Calculated properties

| Formula | Space group | Case | Method | Remark | Result | experiment |
|---|---|---|---|---|---|---|
| Ni-In compound Ni2In3 | #164 | (0001) surface plane, 5.3 Å slab | DFT-LDA | - | density of states within about 0.2 eV of the Fermi level 0.631 states/eV per atom | - |
| indium gallium aluminum arsenide (In2Ga2AlAs5) | #160 | - | PET-MAD-S 1.6 (machine-learned potential) | - | lowest optical phonon at the zone centre (negative if imaginary) 36.97 cm⁻¹ | - |
| zinc silicon nitride(11-20) surface | #160 | 6.2 Å slab | PW91 | - | theoretical band gap 1.49 eV | - |
| β-silicon nitride | #176 | substitutional sulfur on the nitrogen site (SN) (site 2 of 2), 1-in-16 replacement | PBE+D3(BJ) | doubtful | net spin moment of the cell 0.161 μB; largest spin moment on one atom 0.011 μB | - |
| ScInAlGaO6 | #146 | - | DFT (PBEsol) | - | volume 10.6 Å³/atom | - |
| magnesium metagermanate(100) surface | #12 | 12.4 Å slab | MACE-MPA-0 (machine-learned potential) | - | surface energy 0.28 J/m2 | - |
| scandium aluminum nitride (Sc4AlN5) | #12 | - | DFT (PBE) | - | lattice constant a 10.38 Å; lattice constant b 3.135 Å; lattice constant c 7.679 Å; density 4.212 g/cm³; mean distance to the nearest neighbour 2.186 Å; β of the conventional cell 119.2 ° | - |
| rock salt zirconium nitride(110) surface | #225 | 6.4 Å slab | DFT (PBE) | doubtful: it includes the strain energy of another functional's geometry | surface energy 2.69 J/m2 | - |
| Sb4S3Te3 | - | substitutional lead on the antimony site (PbSb) (site 2 of 2) in a sheet, 1-in-8 replacement | PBE+D3 | doubtful | work function 5.44 eV | - |
| GeSi2C2Sn(11-20) surface | #156 | 3.5 Å slab | DFT (PBE) | - | electron affinity 4.00 eV | - |
| cadmium tin telluride (CdSnTe3) | #160 | - | PET-OMat-S (machine-learned potential) | - | lowest optical phonon at the zone centre (negative if imaginary) 27.31 cm⁻¹ | - |
| TiSnO4 | Cmmm | Zr substituting for Ti, 1 in 4 | HSE06+D3(BJ) | - | theoretical widest gap near the Fermi level 3.536 eV; theoretical gap between filled and empty levels 3.536 eV | - |
| brookite titanium dioxide(010) surface | - | 13.9 Å slab | DFT (PBEsol) | - | ionization energy 7.57 eV | TiO2 (phase not stated): ionisation energy = 7.3 eV |
| MgZnGe2O6 | #146 | - | DFT (PBE) | - | elastic constant C44 47.47 GPa; Poisson's ratio (Hill average) 0.300; longitudinal speed of sound in a polycrystal 6.895 km/s; transverse speed of sound in a polycrystal 3.683 km/s; elastic Debye temperature 564.5 K | - |
| tin molybdenum sulfide (SnMoS4) | #187 | substitutional hafnium on the tin site (HfSn), 1-in-4 doping, with -2% equibiaxial strain parallel to (0001) | PET-OMat-S (machine-learned potential) | doubtful: it includes the strain energy of another functional's geometry | substitution energy -4.16 eV | - |
| wurtzite SnC | P63mc | - | DFT (PBEsol) | - | lattice constant a 3.553 Å; lattice constant c 5.818 Å; density 6.823 g/cm³; mean distance to the nearest neighbour 2.176 Å; shortest distance between two atoms other than H 2.176 Å | - |
| cobalt(111) surface | #225 | 16.2 Å slab | DFT (PBE) | - | density of states within about 0.2 eV of the Fermi level 1.063 states/eV per atom; spin polarisation near the Fermi level -71.65 %; largest spin moment on one atom 1.733 μB | - |
| Ni-Pt-Pd-Au compound Ni3PtPd2Au2 | #42 | - | DFT (PBE) | - | density 13.92 g/cm³; mean distance to the nearest neighbour 2.652 Å; lattice constant a 5.500 Å; lattice constant b 8.929 Å; lattice constant c 9.504 Å; mean distance from Pt to its 12 nearest neighbours 2.761 Å | - |
| CsTlClI(110) surface | #99 | 10.3 Å slab | DFT (PBEsol) | - | ionization energy 4.89 eV | - |
| W2Mo2S5Se3 | #8 | ultrathin sheet, 1-layer | DFT-LDA | - | theoretical smallest direct gap 1.712 eV | - |
| rhombohedral germanium telluride(11-20) surface | - | 6.2 Å slab | HSE06@PBE | - | theoretical smallest direct gap 1.042 eV | - |
| tin platinum selenide (SnPtSe4) | #10 | ultrathin sheet, 2-layer slab | PBE+D3(BJ) | - | mean distance to the nearest neighbour 2.561 Å; height between the outermost atoms 8.438 Å; mean spacing of the layers 5.413 Å | - |
| Pt-Cu-Al compound Pt2CuAl | #123 | substitutional gallium on the platinum site (GaPt), 1-in-16 replacement | DFT-LDA | - | lattice constant a 3.885 Å; lattice constant c 3.555 Å; mean distance from the doped site to its 12 nearest neighbours 2.674 Å; change in volume per atom 0.288 % | - |
| titanium cadmium aluminum carbide (Ti4CdAlC2) | #187 | (11-20) surface plane, 7.6 Å slab | DFT (PBEsol) | - | surface energy 2.47 J/m2 | - |